Formula  Case  Functional  Remark  Result
amorphous In-Ga-Zn-O (In:Ga:Zn = 2:2:1)  O atom (bonded to 2 Ga and 1 Zn; 2.63 Å from the defect) at interstitial H (charge +1; as a hydroxyl; nearest metals Ga at 2.3 Å, Ga at 2.4 Å, Ga at 2.6 Å, Zn at 2.7 Å and In at 2.7 Å)  HSE06 on r2SCAN geometries  such values missed their lab check; a learned potential made the glass  ¹⁷O quadrupolar coupling constant C_Q 5.08 MHz
low-density amorphous structure of InGaZnO4 at 5.53 grams per cubic centimetre  O atom (bonded to 2 In and 1 Zn at 2.01 to 2.11 Å), defect-free, quenched sample 8  LAK on r2SCAN geometries  such values missed their lab check; a learned potential made the glass  ¹⁷O quadrupolar coupling constant C_Q 4.74 MHz
amorphous form of In2O3  O atom (bonded to 4 In at 2.13 to 2.20 Å), defect-free, quenched sample 2  r2SCAN with semicore states  such values missed their lab check; a learned potential made the glass  ¹⁷O quadrupolar coupling constant C_Q -1.90 MHz
amorphous In-Ga-Zn-O (In:Ga:Zn = 1:1:2)  O atom (bonded to 1 In, 1 Ga and 2 Zn; 2.88 Å from the defect) at an O vacancy holding one H (charge +1; as H on metal; the missing O was bonded to 1 In, 1 Ga and 2 Zn; nearest metals Zn at 2.0 Å, Zn at 2.0 Å, In at 2.2 Å, Ga at 2.5 Å and Zn at 3.4 Å)  HSE06 on r2SCAN geometries  such values missed their lab check; a learned potential made the glass  ¹⁷O quadrupolar coupling constant C_Q -2.70 MHz
amorphous In-Zn oxide (In:Zn = 5:1)  O atom (bonded to 4 In and 1 Zn at 2.03 to 2.58 Å), defect-free, quenched sample 2  LAK on r2SCAN geometries  such values missed their lab check; a learned potential made the glass  ¹⁷O quadrupolar coupling constant C_Q -0.68 MHz
amorphous Ga2O3  O atom (bonded to 3 Ga; 3.07 Å from the defect) at an O vacancy (charge +2; the missing O was bonded to 3 Ga; nearest metals Ga at 2.2 Å, Ga at 2.3 Å, Ga at 2.7 Å, Ga at 3.3 Å and Ga at 3.8 Å)  HSE06 on r2SCAN geometries  such values missed their lab check; a learned potential made the glass  ¹⁷O quadrupolar coupling constant C_Q 6.35 MHz
amorphous In-Ga-Zn-O (In:Ga:Zn = 10:1:1)  O atom (bonded to 4 In at 2.13 to 2.38 Å), defect-free, quenched sample 2  r2SCAN with semicore states  such values missed their lab check; a learned potential made the glass  ¹⁷O quadrupolar coupling constant C_Q -2.60 MHz
amorphous In-Ga-Zn-O (In:Ga:Zn = 2:1:1)  O atom (bonded to 3 In; 1.88 Å from the defect) at interstitial H (charge -1; as a hydroxyl; nearest metals In at 2.5 Å, Zn at 2.6 Å, Ga at 2.6 Å, In at 2.6 Å and In at 3.0 Å)  LAK on r2SCAN geometries  such values missed their lab check; a learned potential made the glass; it may ionize in a larger cell; metals trap two of the electrons, and in HSE06 such forms are almost never as stable as charge +1; includes a lasting rearrangement of the glass  ¹⁷O quadrupolar coupling constant C_Q 4.38 MHz
amorphous GaZnO_x (Ga/Zn = 2/1)  O atom (bonded to 4 Ga; 3.46 Å from the defect) at an O vacancy holding two H (charge +2; as one H on metal and a hydroxyl; the missing O was bonded to 3 Ga; nearest metals Ga at 1.6 Å, Ga at 2.0 Å, Ga at 2.3 Å, Zn at 3.1 Å and Ga at 3.2 Å)  HSE06 on r2SCAN geometries  such values missed their lab check; a learned potential made the glass  ¹⁷O quadrupolar coupling constant C_Q 2.79 MHz
amorphous In-Ga-Zn oxide (In:Ga:Zn = 3:1:2)  O atom (bonded to 1 In, 1 Ga and 2 Zn; 2.99 Å from the defect) at an O vacancy holding one H (charge +1; as H on metal; the missing O was bonded to 2 In and 2 Zn; nearest metals Zn at 1.9 Å, In at 2.1 Å, In at 2.9 Å, Zn at 3.1 Å and Ga at 3.1 Å)  r2SCAN  such values missed their lab check; a learned potential made the glass  ¹⁷O quadrupolar coupling constant C_Q 2.86 MHz; quadrupolar asymmetry 0.81
amorphous In-Ga-Zn oxide (In:Ga:Zn = 1:2:1)  O atom (bonded to 2 In and 1 Ga; 3.30 Å from the defect) at an O vacancy (charge +2; the missing O was bonded to 1 In and 2 Ga; nearest metals In at 1.8 Å, Ga at 2.1 Å, Ga at 2.9 Å, Zn at 3.2 Å and Ga at 3.3 Å)  HSE06 on r2SCAN geometries  such values missed their lab check; a learned potential made the glass  ¹⁷O quadrupolar coupling constant C_Q 5.66 MHz
amorphous In-Ga-Zn oxide (In:Ga:Zn = 4:2:3)  O atom (bonded to 1 In, 1 Ga and 2 Zn; 3.54 Å from the defect) at interstitial H (charge -1; as a hydroxyl; nearest metals Zn at 2.4 Å, Zn at 2.6 Å, Ga at 2.7 Å, In at 2.8 Å and In at 2.8 Å)  r2SCAN  such values missed their lab check; a learned potential made the glass; metals trap two of the electrons, and in HSE06 such forms are almost never as stable as charge +1  ¹⁷O quadrupolar coupling constant C_Q -2.71 MHz; quadrupolar asymmetry 0.60
amorphous In-Ga-Zn-O (In:Ga:Zn = 3:2:1)  O atom (bonded to 3 In and 1 Ga; 3.86 Å from the defect) at interstitial H (charge -1; as H on metal; nearest metals Zn at 1.8 Å, In at 1.9 Å, Ga at 2.9 Å, Zn at 3.1 Å and In at 3.1 Å)  LAK on r2SCAN geometries  such values missed their lab check; a learned potential made the glass; usually not the lowest form at this charge  ¹⁷O quadrupolar coupling constant C_Q 2.69 MHz
amorphous In-Ga-Zn-O (In:Ga:Zn = 3:1:1)  O atom (bonded to 3 In and 1 Zn; 3.22 Å from the defect) at an O vacancy (charge 0; the missing O was bonded to 3 In; nearest metals In at 1.7 Å, In at 1.8 Å, In at 2.2 Å, In at 3.2 Å and Ga at 3.6 Å)  LAK on r2SCAN geometries  such values missed their lab check; a learned potential made the glass  ¹⁷O quadrupolar coupling constant C_Q 2.11 MHz
amorphous In-Ga-Zn-O (In:Ga:Zn = 1:3:2)  O atom (bonded to 3 Zn; to 1 Ga and 3 Zn without the defect; 2.33 Å from the defect) at an O vacancy (charge +2; the missing O was bonded to 1 Ga and 2 Zn; nearest metals Zn at 2.4 Å, Zn at 2.6 Å, Ga at 2.8 Å, Ga at 3.4 Å and Ga at 3.4 Å)  LAK on r2SCAN geometries  such values missed their lab check; a learned potential made the glass  ¹⁷O quadrupolar coupling constant C_Q 5.17 MHz
amorphous InZnO_x (In/Zn = 1/5)  O atom (bonded to 4 Zn; 3.77 Å from the defect) at interstitial H (charge +1; as a hydroxyl; nearest metals Zn at 2.3 Å, Zn at 2.4 Å, Zn at 2.4 Å, Zn at 2.5 Å and Zn at 2.9 Å)  r2SCAN  such values missed their lab check; a learned potential made the glass; includes a lasting rearrangement of the glass  ¹⁷O quadrupolar coupling constant C_Q 3.32 MHz; quadrupolar asymmetry 0.40